Calculated properties

When the gas-phase reaction Al(CH3)Cl2 → Al(CH3)Cl + Cl is calculated with a collision-limit estimate on PBE0-D3(BJ) with Lindemann falloff (remark: not checked against measurements), the log10 of an upper bound on the rate constant in s⁻¹ (300 °C, in 100 Pa of N2) is -27.3. When the gas-phase reaction Al(CH3)Br2 → Al(CH3)Br + Br is calculated with a collision-limit estimate on ωB97M(2)//PBE0-D3(BJ) with Lindemann falloff (remark: not checked against measurements), the log10 of an upper bound on the rate constant in s⁻¹ (300 °C, in 100 Pa of N2) is -22.2. We ran a collision-limit estimate on ωB97M(2)//PBE0-D3(BJ) with Lindemann falloff on the gas-phase reaction RuH2(PF3)4 → Ru(PF3)4 + H2 (remark: not checked against measurements) and found that its log10 of an upper bound on the rate constant in s⁻¹ (300 °C, in 100 Pa of N2) is 1.8. When the gas-phase reaction PtO2 → PtO + O is calculated with a collision-limit estimate on CCSD(T)//PBE0-D3(BJ) with Lindemann falloff (remark: not checked against measurements; a large T1 diagnostic; the program warned about an electronic state), the log10 of an upper bound on the rate constant in s⁻¹ (300 °C, in 100 Pa of N2) is -33.0. When the gas-phase reaction CH3C(CH3)NCHCH2 → CH3C(CH2)NCHCH2 + H is calculated with a collision-limit estimate on CCSD(T)//PBE0-D3(BJ) with Lindemann falloff (remark: not checked against measurements), the log10 of an upper bound on the rate constant in s⁻¹ (300 °C, in 100 Pa of N2) is -16.4. When the gas-phase reaction Sc(Me-amd)3 → Sc(Me-amd)2(CH3) + CH3NCNCH3 (Me-amd: N,N'-dimethylacetamidinate) is calculated with transition-state theory on ωB97M(2)//PBE0-D3(BJ) with Lindemann falloff (remark: the same calculation in ωB97M-V missed its lab check on main-group rates; the saddle lies below the separated products; a bond opens before this saddle, over an unknown barrier), the log10 of an upper bound on the rate constant in s⁻¹ (300 °C, in 100 Pa of N2) is -8.8.